Calculated properties

With r2SCAN+rVV10, we obtain for the reaction O-ZrI3* + NH3 → O-ZrI2(NH2)* + HI (co-reactant's ligand exchange; following O-H* + ZrI4 → O-ZrI3* + HI; the grafted Zr is bonded to one O and one OH of the surface) on α-cristobalite SiO2(101) with 4.9 single silanols per nm² (1.63 nm² cell) (remark: this method missed its lab check on barriers) a reaction barrier with respect to the adsorbed initial state of 1.84 eV, an E(TS) − E(separated reactants) of 0.65 eV, an activation barrier for the reverse reaction, starting from the adsorbed products of 0.29 eV and an overall ΔE‡ including the desorption step (greatest rise from any state to any that follows it) of 2.12 eV.

With rev-vdW-DF2, we obtain for the surface reaction AlH(CH3)2(ads) → Al(CH3)2(ads) + H(ads) on Al/Ir-terminated IrAl(110) initially covered with PF3 at 2.9 per nm² (in-plane cell area 1.02 nm²) (remark: this method missed its lab check on clean surfaces' barriers; no saddle, as the path falls straight to the products) a highest energy on the proposed pathway, relative to the vapour-phase reactant of -2.49 eV.

Calculations on CO2* on O-precovered Rh(211), 7.5 O nm⁻² (in-plane cell area 1.07 nm²) with optB88-vdW//rev-vdW-DF2 (remark: the same calculation in rev-vdW-DF2 missed its lab check on clean surfaces) yield an adsorption energy (negative values indicate binding) of -0.32 eV.

Calculations on a polar Pca2_1 Hf0.5Zr0.5O2(001) slab between the (110) faces of two tungsten electrodes shorted together (8 cation planes, ordered alloy, bcc W strained to fit the film, single-domain abrupt model, P vs cubic fluorite, P↑ (bottom to top), one added H atom between cation planes 2 and 3 from the bottom, one per 79 Å², zero net charge, planes counted from the interface that P points away from) with r2SCAN+rVV10 (remark: not checked against measurements) yield a N(E_F) in cation plane 1 of 0.12 per eV per cation, a N(E_F) in cation plane 2 of 0.0078 per eV per cation, a N(E_F) in cation plane 3 of 0.00041 per eV per cation, a N(E_F) in cation plane 4 of 3e-05 per eV per cation, a N(E_F) in cation plane 5 of 5.5e-05 per eV per cation and a N(E_F) in cation plane 6 of 0.00062 per eV per cation.

With a mean-field microkinetic model on optB88-vdW//rev-vdW-DF2 (worse than guessing on published processes), we obtain for thermal CpCo(CO)2/O2 ALD of Co on Co(0001) (doses: 10 Pa for 2 s then 100 Pa for 10 s, with 5 s purges) (remark: this model missed its lab check; the growth of metal is probably false, as such processes give oxides; the model has no sink for the precursor's carbon, so any that stays limits growth) an ALD window lower temperature limit, 50–400 °C scan of 350 °C.

With HSE06 ΔSCF on r2SCAN+rVV10 geometries, we obtain for a surface Hf atom (bonded to 6 O, and to O of the adsorbate; 1.0 Å below the adsorbate-free surface's top heavy atom) beside the adsorbed product of the step O-Hf(C5H5)(NMe2)2* + H2O → O-Hf(C5H5)(NMe2)(OH)* + HNMe2 (earlier: HfCp(NMe2)3 binds at O-H and loses NMe2 as HNMe2) on hydroxylated monoclinic HfO2(001), with 7.6 bridging OH per nm² (coverage 0.95 per nm²) (remark: its lab check passed, but had no case like this; the product may have lower forms; less sure for a transition metal in a compound) a Hf 4f7/2 CLS relative to the substrate component of 0.05 eV.

Calculations on ZrCl4 on Si(100)-(2×1) with each dimer atom capped by a single Br (molecular adsorption, coverage 0.85 nm⁻²) with rev-vdW-DF2//r2SCAN+rVV10 (remark: not checked against measurements) yield an E_ads (negative for stable adsorption) of -0.31 eV.

With ωB97X-D3(BJ), we obtain for gaseous Ti(NCO)(NMe2)3⁻ (doublet, anion of: tris(dimethylamido)(isocyanato)titanium) a Hirshfeld charge q(Ti) of 0.47 e, a Hirshfeld charge on the isocyanate ligand of -0.51 e, a lowest net charge (Hirshfeld) on an individual dimethylamide ligand of -0.32 e, a highest Hirshfeld charge on an NMe2 ligand of -0.31 e, a Hirshfeld spin on Ti of 0.88 and a Hirshfeld spin population on the NCO ligand of 0.04.

With rev-vdW-DF2, we obtain for the reaction Ni(CH2CHCH2)(Cp)* → Ni(CH2CCH2)(Cp)* + H* on Ni-terminated δ-Ni2Si(100) (axes b < a < c) precovered with 5.7 CH3 per nm² (in-plane cell area 1.05 nm²) (remark: the layer rearranges into a higher form than its reference, and a lower one may exist) a d_TS(C-H), breaking bond of 1.76 Å, a ν‡ (magnitude of the imaginary frequency, fixed slab) of 792 cm⁻¹, a net adsorbate charge at the transition state from Bader analysis of -0.23 e and an E_ZPE(TS) − E_ZPE(IS) of -0.16 eV.

With HSE06+D3(BJ)//r2SCAN+rVV10, we obtain for a single Pd adatom on bare β-Si3N4(0001) (unreacted with the surface) (remark: the same calculation in r2SCAN+rVV10 missed its lab check; the surface is metastable, as it has a lower form) an energy gain on adsorption of an isolated atom, E(slab) + E(free atom) − E(adatom/slab) of 3.76 eV.

Calculations on a surface O atom (bonded to Zr, and to S of the adsorbate; accepting an H bond from Cl; 0.4 Å above the adsorbate-free surface's top heavy atom) beside reacted SOCl2 (split into OS (on O and Zr), HCl (with H from the slab, on Zr) and Cl (on Zr)) on hydroxyl-covered monoclinic ZrO2(-111) with a bridging OH density of 4.5 × 10¹⁴ cm⁻² (θ = 0.75 nm⁻²) with PBEsol ΔSCF on r2SCAN+rVV10 geometries (remark: its lab check passed, but had no case like this; other products may be lower) yield an O 1s core ionization energy (relative to the vacuum level of the surface with no adsorbate, calibrated using one experimental peak) of 536.68 eV and an O 1s CLS relative to the substrate component of 1.85 eV.

Calculations on the surface reaction Mo(NH2)Br4(ads) + H(ads) → Mo(NH2)Br3(ads) + HBr(ads) on Mo/N-terminated β-Mo2N(001) with harmonic transition-state theory on RPBE//rev-vdW-DF2 (remark: the path's real top is probably higher; only an estimate, as no saddle converged) yield a log10 of the forward rate coefficient in s⁻¹ per surface site at 200 °C, for unit coverages of the reactants of -13.3, a log10 of the forward rate coefficient in s⁻¹ per surface site at 300 °C, for unit coverages of the reactants of -8.5, a log10 of the forward rate coefficient in s⁻¹ per surface site at 400 °C, for unit coverages of the reactants of -5.1 and a log10 of the reverse rate constant in s⁻¹ at 300 °C, per site at unit coverages of 2.0.

With DFT-r2SCAN, we obtain for an O atom (of a hydroxyl; neighbours Ga at 1.98 Å (which has 5 O), In at 2.29 Å (6 O); H at 0.966 Å; 0.97 Å from the defect) at interstitial H (charge -1; as a hydroxyl; nearest metals Ga at 2.4 Å, Ga at 2.4 Å, Ga at 2.5 Å, In at 2.6 Å and Ga at 2.8 Å) in a-InGaZnO (In:Ga:Zn = 1:4:1) (remark: not checked against measurements; a learned potential made the glass; metals trap two of the electrons, and in HSE06 such forms are almost never as stable as charge +1; includes a lasting rearrangement of the glass; without the cell's charged background, about 0.2 eV higher per unit of positive charge; with the core hole its sign may differ) an initial-state O 1s core-level binding energy shift relative to the O average in the defect-free film of 0.35 eV and an initial-state oxygen 1s core-electron binding energy minus that of the same atom without the defect of 0.26 eV.

Calculations on phosphorus substituting for germanium with added hydrogen close to the interface between GeO2 and Ge(001) (depth in Ge = 3.6 Å, relative to interface 1) with DFT-r2SCAN (remark: one site in one model; shallow levels aren't counted) yield a stable defect charge state q from VBM to CBM of Ge of 0.00 e.

With ωB97X-D3(BJ), we obtain for the gas-phase ligand exchange Ir(acac)(cod) + AlI3 → Ir(cod)I + Al(acac)I2 (acac: acetylacetonate, cod: 1,5-cyclooctadiene) an Ir-I bond length in the first product (bond formed by the reaction) of 2.57 Å, a Mayer's bond order for the new iridium-iodine bond in the first-listed product of 0.88, a net atomic charge of Ir in the first product by Hirshfeld partitioning of 0.19 e, a r_Al–O (new bond in product 2) of 1.80 Å, a Mayer bond index for the Al-O bond formed in the second product of 1.59 and a partial atomic charge of aluminum in the second product (Hirshfeld method) of 0.38 e.

Calculations on a nearest-neighbor Ga_{Hf}–H_{i} pair in HfZrO4 (space group Pc) (polar orthorhombic phase, Hf and Zr in alternate (001) planes, charge +1, spin 1/2, about C1 symmetry, nucleus: O with 1 Hf at 2.02 Å, 1 Zr at 2.14 Å and 1 O at 2.27 Å, with the most spin) with DFT-HSE06 (remark: a lower, rearranged state exists) yield a ¹⁷O A-tensor eigenvalue of smallest magnitude of 46.5 MHz, a principal component of A(¹⁷O) with the second-largest magnitude of 48.2 MHz, a largest-magnitude principal value of the ¹⁷O hyperfine tensor of -229 MHz and a core contribution to the ¹⁷O Fermi contact term of 79.5 MHz.

With DD-PBE0 on HSE06 geometries, we obtain for Ti on Mg's site next to a vacancy of O in MgO (space group Fm-3m) (charge +1, spin 1/2, about C2v symmetry, nucleus: Ti with 5 O at 2.01 to 2.13 Å, part of the defect and with the most spin) (remark: not checked against measurements) a ⁴⁷Ti quadrupolar coupling constant of 22.8 MHz.

Calculations on the band of the bend of CH bonded to two C (mixed with the C-C stretch of CH bonded to two C; the 4th highest in wavenumber of 6 such; one mode per cell) at the reacting site after the step RuCp2 → Ru(C5H5)* + C5H5* on pristine Al(111) slab (in-plane cell area of 1.1 nm²) with rev-vdW-DF2 (remark: not checked against measurements; the product may have lower forms) yield an IR intensity per cell with the field normal to the surface of 0.1 km/mol.

With r2SCAN+rVV10//rev-vdW-DF2, we obtain for AlCl3* dissociation to AlCl2* + Cl* on the Al/Co termination of CoAl(110), Cl-precovered at 6.6 nm⁻² (in-plane cell area 0.91 nm²) (remark: the same calculation in rev-vdW-DF2 missed its lab check on clean surfaces' barriers; the saddle has no imaginary mode on a rigid slab; the energy of spin polarization is rev-vdW-DF2's; the layer rearranges into a higher form than its reference, and a lower one may exist; the slab's lower magnetic state isn't used) a TS energy shift, covered minus clean surface, gas-referenced of 1.63 eV.

With r2SCAN+rVV10, we obtain for the reaction Si(SiH3)4(g) + H* → Si(SiH3)3* + SiH4(g) (exchange with a surface group; the two bonds swap partners) at a surface Ge atom on H-covered Ge(110) (A = 1.36 nm² per surface cell) a bond distance of the new Si-Ge bond in the product state of 2.43 Å.

With r2SCAN on r2SCAN+rVV10 geometries, we obtain for an N atom (in C6H18HfN3; bonded to 2 C and Hf, and to Ga of the surface; one of 2 alike) of the adsorbed product of the step Hf(NMe2)4 → Hf(NMe2)3* + NMe2* on clean (010) surface of β-Ga2O3 (θ = 0.73 nm⁻²) (remark: the surface is metastable, as it has a lower form; the product may have lower forms) a Bader effective charge of nitrogen in the ground state of -1.26 e, a Bader charge of N with the core hole (hole charge included) of -1.21 e, an extra electrons in the adsorbate's Bader volumes with the core hole relative to the ground state (overestimate of charge transfer) of 0.29 and a highest minus lowest initial-state N 1s core-level shift (CLS) among like atoms of 0.12 eV.

Calculations on Ag diffusing by the vacancy mechanism in Ni2Al3 (space group P-3m1) (Ni-site substitutional–vacancy pair, vacancy also on the Ni site) with RPBE on r2SCAN geometries (remark: not checked against measurements; the whole cell distorts, so it may depend on the cell's size; an upper bound; activation energies built on it missed their lab check) yield a diffusion barrier along [001] of 2.52 eV, an upper bound on the migration barrier for three-dimensional diffusion of 2.65 eV and a highest saddle-point energy for solute jumps, relative to the most stable solute–vacancy pair of 1.96 eV.

Calculations on an O vacancy with 2 N in place of 2 O beside it near the interface of amorphous Al2O3 on monolayer MoS2 (1.5 Å into the a-Al2O3 from interface 1) with TASK (remark: one site in one model; includes a wider rearrangement of the stack; the same calculation in HSE06 missed its lab check) yield a trap energy above the valence band of 1L MoS2, +1/0 transition of 1.16 eV.

Calculations on Ti(C6H6)2(NH3) adsorbed on N/Ti-terminated TiN(100) with optB88-vdW//rev-vdW-DF2 (remark: the same calculation in rev-vdW-DF2 missed its lab check) yield an E_form using solid Ti and CH4, NH3 and H2 gases as references of 11.36 eV.